First-principles data

adsorbate-free MgO(100), one impact of a neutral 50 eV Ar atom, incident along the normal, on a line that passes 0.62 Å from O at the top and 1.48 Å from Mg at the top, slab at 0 K, depths below the host's highest atom, negative above it by r2SCAN molecular dynamics (remark: one trajectory, not a mean) -> nearest-neighbor distance of the projectile at t = 0.8 fs 3.82 angstrom, nearest-neighbor distance of the projectile at t = 5 fs 3.18 angstrom, nearest-neighbor distance of the projectile at t = 9.2 fs 2.55 angstrom, nearest-neighbor distance of the projectile at t = 13.4 fs 1.95 angstrom, nearest-neighbor distance of the projectile at t = 18 fs 1.51 angstrom, nearest-neighbor distance of the projectile at t = 20.1 fs 1.45 angstrom
Sc-terminated ScSi(010) with one Si atom 0.4 Å below the surface replaced by Ge, axes c < a < b by rev-vdW-DF2 (remark: this method missed its lab check on pure metals; run without spin, though it may be magnetic; reference state: run without spin, though it may be magnetic) -> solute segregation energy (zero at the corresponding site 5.4 Å deep, negative where this site is more stable) -0.15 eV
β-Si3N4(0001) surface with 6.0 NH2/nm² and 6.0 NH/nm², reaction B-N-H* + SiH2Cl2 → B-N-SiH2Cl* + HCl (next cycle's ligand exchange; following N-H* + BCl3 → N-BCl2* + HCl and then N-BCl2* + NH3 → N-BCl(NH2)* + HCl and then N-BCl(NH2)* + NH3 → N-B(NH2)2* + HCl; the grafted B is bonded to one NH of the surface), 1.50 nm² cell by transition-state theory on r2SCAN+rVV10 (remark: this method missed its lab check on barriers; the products lie above the transition state) -> common logarithm of the reaction rate in s⁻¹ per open site under 1 Torr of reactant gas at 100 °C 2.5, common logarithm of the reaction rate in s⁻¹ per open site under 1 Torr of reactant gas at 200 °C 2.1, common logarithm of the reaction rate in s⁻¹ per open site under 1 Torr of reactant gas at 300 °C 1.9, common logarithm of the reaction rate in s⁻¹ per open site under 1 Torr of reactant gas at 400 °C 1.8, log10 of the rate constant (s⁻¹) for reaction from the adsorbed state at 100 °C 6.4, log10 of the rate constant (s⁻¹) for reaction from the adsorbed state at 200 °C 7.8
monoclinic ZrO2 (P21/c), As on O's site, on the O site with 3 Zr neighbours at a mean 2.09 Å, net spin 0 μB at charge +3 and 1 μB at charge +2, in a metastable form at charge +3 by HISS (remark: it has rearranged away from the named sites; one charge is never the lowest (negative U); this method missed its lab check) -> E(3+/2+) - E_VBM 3.50 eV, E_CBM - E(3+/2+) 2.64 eV
amorphous InGaZnO_x (In/Ga/Zn molar ratio 2/3/1), O vacancy holding one H (charge 0; as H on metal; the missing O was bonded to 1 In, 1 Ga and 1 Zn; nearest metals Ga at 1.9 Å, Zn at 2.0 Å, In at 2.1 Å, In at 3.2 Å and In at 3.2 Å) by HSE06 on r2SCAN geometries (remark: not checked against measurements; a learned potential made the glass; it may ionize in a larger cell; this form is never the stable one in HSE06) -> rms EPR linewidth ΔB_rms (whole pattern, In, Ga and H hyperfine structure) 845.2 mT, second-moment width √M2 of the full In, Ga and H ESR hyperfine envelope omitting the nucleus with the largest share of M2 22.0 mT, spin-density participation ratio normalised to a cell of about 170 atoms 0.021
sinoite (Si2N2O), Mn-on-Si substitution (MnSi), charge -1, spin 2, about C1 symmetry, nucleus: Si with 1 O at 1.64 Å and 3 N at 1.68 to 1.74 Å, 3.16 Å from the atom with the most spin by r2SCAN on HSE06 geometries (remark: the isotropic part lacks core polarization) -> isotropic HFCC of ²⁹Si -4.99 MHz, ²⁹Si dipolar hyperfine coupling T (A∥ = a_iso + 2T) -0.59 MHz
monoclinic HfO2, F–Sc complex (FO–ScHf), charge -1, spin 1/2, on the O site with 3 Hf at a mean 2.08 Å, about C1 symmetry, nucleus: Hf with 7 O at 2.07 to 2.24 Å, 3.22 Å from the atom with the most spin by HSE06 hybrid DFT (remark: hardly checked against measurements for such a metal; the orbital term is left out, and may be large; the isotropic part lacks core polarization) -> ¹⁷⁷Hf principal hyperfine coupling constant (smallest in magnitude) -7.15 MHz, principal component of A(¹⁷⁷Hf) with the second-largest magnitude -23.3 MHz, ¹⁷⁷Hf principal hyperfine coupling constant (largest in magnitude) -25.2 MHz
a-InGaZnO4 (low density, 5.24 g/cc), O atom (bonded to 1 Ga and 2 Zn; 3.65 Å from the defect) at an O vacancy (charge +2; the missing O was bonded to 1 In, 1 Ga and 1 Zn; nearest metals Ga at 2.4 Å, In at 2.5 Å, Zn at 2.6 Å, Ga at 2.8 Å and Zn at 3.3 Å) by HSE06 on r2SCAN geometries (remark: such values missed their lab check; a learned potential made the glass) -> oxygen-17 quadrupolar coupling C_Q 3.38 MHz
wurtzite GaN, As–F complex (As_{N}–F_{i}), charge 0, spin 1/2, about Cs symmetry, nucleus: F with 3 Ga at 2.04 to 2.15 Å and 1 As at 2.15 Å, part of the defect, 2.15 Å from the atom with the most spin by PBEsol on HSE06 geometries (remark: this charge is never the stable one; in a test radical the isotropic part was over 25% off the all-electron value) -> isotropic part of the fluorine-19 hyperfine coupling 383 MHz, axial component b of the fluorine-19 hyperfine interaction (A∥ = a_iso + 2b) 225 MHz
amorphous Ga-Zn oxide (Ga:Zn = 2:1), Ga atom (bonded to 4 O; 3.61 Å from the defect) at interstitial H (charge +1; as a hydroxyl; nearest metals Ga at 2.3 Å, Zn at 2.6 Å, Zn at 2.6 Å, Ga at 3.1 Å and Zn at 3.1 Å) by LAK on r2SCAN geometries (remark: such values missed their lab check; a learned potential made the glass) -> ⁷¹Ga quadrupole coupling C_Q (eQV_zz/h) 21.3 MHz
SiC (F-43m, #216), substitutional Mg on the Si site at the Si-core 30° Shockley partial, Burgers vector 1/6⟨112⟩, line along ⟨110⟩, glide plane (111), core structure: glide set, with its core atoms paired along the line, one defect per 12.3 Å of line by HSE06 on r2SCAN geometries (remark: the same calculation in r2SCAN missed its lab check in Si) -> defect–dislocation binding energy at midgap EF, q = 0 at the core and q = -1 in the bulk, positive for attraction 2.63 eV, dislocation binding energy of the defect with charge 0, positive if attractive 2.94 eV, dislocation binding energy of the defect with charge -2, positive if attractive 0.96 eV
α-quartz SiO2 (P3221), C on O's site next to S on O's site, charge +1, spin 1/2, about C1 symmetry, nucleus: Si with 3 O at 1.61 Å and 1 C at 1.86 Å, 1.86 Å from the atom with the most spin by DD-PBE0 on HSE06 geometries (remark: the isotropic part lacks core polarization) -> isotropic HFCC of ²⁹Si 44.8 MHz, ²⁹Si dipolar hyperfine coupling T (A∥ = a_iso + 2T) 1.25 MHz
V_O near the m-ZrO2(001)/a-SiO2 interface, 3.5 Å into the amorphous SiO2 from interface 2, at a site bonded to 2 Si by HSE06 hybrid DFT (remark: one site in one model; a metastable level; this method missed its lab check) -> ε_vert(+1→0) − E_VBM(monoclinic ZrO2) 3.20 eV, energy gained by relaxing the defect in charge state 0 from the geometry of charge state +1 2.08 eV, mass-weighted displacement ΔQ between charge states +1 and 0 2.9 amu^½ Å
amorphous Ga-Zn oxide (Ga:Zn = 1:2), O atom (bonded to 1 Ga and 2 Zn; 3.77 Å from the defect) at an O vacancy holding one H (charge +1; as H on metal; the missing O was bonded to 1 Ga and 3 Zn; nearest metals Zn at 1.7 Å, Zn at 2.3 Å, Zn at 2.5 Å, Zn at 2.6 Å and Ga at 3.3 Å) by HSE06 on r2SCAN geometries (remark: such values missed their lab check; a learned potential made the glass; includes a lasting rearrangement of the glass) -> oxygen-17 quadrupolar coupling C_Q 4.82 MHz
tetragonal (P42/nmc) ZrO2 with Ga on 3.12% of the cation sites and V on 3.12% of the cation sites, stress-free, one quasi-random Zr30GaVO64 cell by HSE06 hybrid DFT (remark: the same calculation in r2SCAN+rVV10 missed its lab check) -> mean strain-clamped static permittivity, electronic plus ionic 46.2, smallest principal value of εr^S (static) 19.8, intermediate principal low-frequency dielectric constant at constant strain, ionic plus electronic 56.9, maximum principal value of the clamped static dielectric tensor (constant strain) 61.7
reaction Rh(Me-amd)(CO)2* → Rh(Me-amd)(CO)* + CO* on Rh(111) precovered with 10.2 O per nm², 1.57 nm² cell, Me-amd: N,N'-dimethylacetamidinate by r2SCAN+rVV10//rev-vdW-DF2 (remark: the same calculation in rev-vdW-DF2 missed its lab check on clean surfaces' barriers; the slab's lower magnetic state isn't used) -> activation energy (Ea) relative to the adsorbed reactant state 0.53 eV, transition-state level on the energy profile, with the gas-phase reactant as zero -2.08 eV, ΔΔE_TS (covered − clean, each vs. gas phase) 1.87 eV